- clean (001) surface of silicon with 2×1 periodicity, reaction Si3H8(g) → Si3H7* + H* (dissociative adsorption) at neighbouring atoms of two dimers in one row (bare Si and bare Si), 2.36 nm² slab cell: rev-vdW-DF2//r2SCAN+rVV10 (remark: r2SCAN+rVV10 missed its lab check on barriers) activation energy from the adsorbed state 0.28 eV, transition-state energy relative to the separated reactants -0.50 eV, overall reaction barrier, maximum energy rise from any state to a subsequent state 0.28 eV
- Si0.5Ge0.5(100)-(2×1), with one H on each dimer atom, etch step (*Si)GeF3 + HF(g) + H2O(g) → *SiH + GeF4(g) + H2O(g) (HF breaking the last Ge-Si back bond, with H2O as the proton's relay; once the site has reacted with 2 HF), at a site where one Ge atom starts bonded to F at 1.72, F at 1.74, F at 1.74, Si at 2.39 Å, 1.22 nm² cell: r2SCAN+rVV10 (remark: this method missed its lab check on barriers; one random arrangement of the alloy) activation energy from the adsorbed state 1.94 eV, transition-state energy relative to the separated reactants 1.04 eV, reverse reaction barrier with the products still adsorbed 0.95 eV
- W(110), with half a layer of O in threefold hollows (2×1), etch step HBr(g) → Br (on 3 W) + H (on 1 O) (HBr splitting its H-Br bond, starting over W and O), lateral cell area of 1.13 nm²: r2SCAN+rVV10 (remark: not checked against measurements; no saddle was found) activation energy from the initial state 0.00 eV
- α-cristobalite SiO₂(101) with 4.9 single Si-OH groups per nm², reaction O-H* + B(OEt)3 → O-B(OEt)2* + EtOH (first ligand exchange), 1.63 nm² slab cell: RPBE//r2SCAN+rVV10 (remark: r2SCAN+rVV10 missed its lab check on barriers; a higher saddle may lie on the way) activation energy from the adsorbed state 1.42 eV, transition-state energy relative to the separated reactants 1.54 eV, reverse activation barrier measured from the adsorbed final state 0.95 eV, overall kinetic barrier for reaction and desorption (largest cumulative climb between any state and a later one) 1.54 eV
- β-Si₃N₄(0001), surface coverage 6.0 NH₂ nm⁻² and 6.0 NH nm⁻², reaction N-SiH2I* + NH3 → N-SiH2(NH2)* + HI (co-reactant's ligand exchange; following N-H* + SiH2I2 → N-SiH2I* + HI; the grafted Si is bonded to one NH of the surface), 1.50 nm² slab cell: r2SCAN+rVV10 (remark: this method missed its lab check on barriers) activation energy from the adsorbed state 0.39 eV, transition-state energy relative to the separated reactants 0.06 eV, reverse activation barrier measured from the adsorbed final state 0.64 eV, overall kinetic barrier for reaction and desorption (largest cumulative climb between any state and a later one) 1.08 eV
- amorphous Al₂O₃ with 7.2 OH per nm², carrying the product of O-H* + MoOCl₄ → O-MoOCl₃* + HCl, reaction MoOCl3* + H2 → MoHOCl2* + HCl, lateral cell area: 1.11 nm²: ωB97M-V//r2SCAN+rVV10 (remark: not checked against measurements; one patch of a glass that a learned potential made; the slab has a lower form) activation barrier from the adsorbed state 1.12 eV, transition-state energy relative to the separated reactants 0.97 eV, adsorbed-product state energy with respect to the isolated reactants 0.52 eV, overall energy change of reaction from isolated reactants to isolated products 0.74 eV, byproduct desorption energy, E_des 0.22 eV
- hydroxylated wurtzite ZnO(0001) with 5.6 bridging OH/nm², reaction O-H* + InMe3 → O-InMe2* + CH4 (first ligand exchange), 1.08 nm² slab cell: RPBE//r2SCAN+rVV10 (remark: r2SCAN+rVV10 missed its lab check on barriers; the polar slab has an unscreened field) activation energy from the adsorbed state 0.61 eV, transition-state energy relative to the separated reactants 0.42 eV, reverse activation barrier measured from the adsorbed final state 1.54 eV
- bare Mo(110), reaction BuPO3H2 → O2P(OH)Bu* + H* (by O-H scission; BuPO3H2 = butylphosphonic acid), 1.12 nm² cell: rev-vdW-DF2//r2SCAN+rVV10 (remark: r2SCAN+rVV10 missed its lab check on barriers) activation barrier from the adsorbed state 0.13 eV, transition-state energy relative to the separated reactants -1.63 eV
- otherwise H-covered 4H-SiC(000-1), reaction SiH3Cl(g) → SiH3* + Cl* (dissociative adsorption) at two neighbouring top atoms (bare C and bare C), 0.98 nm² cell: rev-vdW-DF2//r2SCAN+rVV10 (remark: r2SCAN+rVV10 missed its lab check on barriers; a spin crossing wasn't calculated; its electronic state is in doubt) activation energy from the adsorbed state 0.50 eV, transition-state energy relative to the separated reactants 0.18 eV, reverse activation energy 3.13 eV, overall reaction barrier, maximum energy rise from any state to a subsequent state 0.50 eV
- a-HfO₂ with a surface OH coverage of 6.7 per nm², reaction OH* + ethanedithiol → C2H5S2* + H2O (ethanedithiol = 1,2-ethanedithiol), lateral cell area: 1.19 nm²: HSE06-D3(BJ)//r2SCAN+rVV10 (remark: r2SCAN+rVV10 missed its lab check on barriers; a lower path may exist; one patch of a glass that a learned potential made) activation barrier from the adsorbed state 0.62 eV, transition-state energy relative to the separated reactants -0.76 eV
- amorphous SiCN:H dielectric whose H atomic fraction is 39% (represented by Si₃₆N₂₂C₂₈H₅₄), reaction Si-N + H2O → Si-OH + H-N of one molecule with one Si-N bond, for the bond with the lowest-energy transition state found: PBE0-D3(BJ) on r2SCAN+rVV10 geometries (remark: barely checked against measurements; the glass is a bond-switching model; probably about 0.2 eV too low, to judge by coupled cluster on molecules) activation energy relative to the molecule's lowest-energy state next to the bond 0.82 eV
- bare (100) face of TiN, reaction [C2H6N]* + Ru(PhEt)(Et-chd) → [C2H6N]Ru(PhEt)* + Et-chd (Ru(PhEt)(Et-chd) = (1-ethyl-1,4-cyclohexadiene)(ethylbenzene)ruthenium) at a full inhibitor layer of bis(dimethylamino)dimethylsilane (bound by SiMe2(NMe2)2 → SiC4H12N* + C2H6N*; 1.1 per nm²), lateral cell area: 1.78 nm²: optB88-vdW//r2SCAN+rVV10 (remark: not checked against measurements; from a constrained structure, not a true saddle; its electronic state is in doubt) activation barrier from the adsorbed state 3.05 eV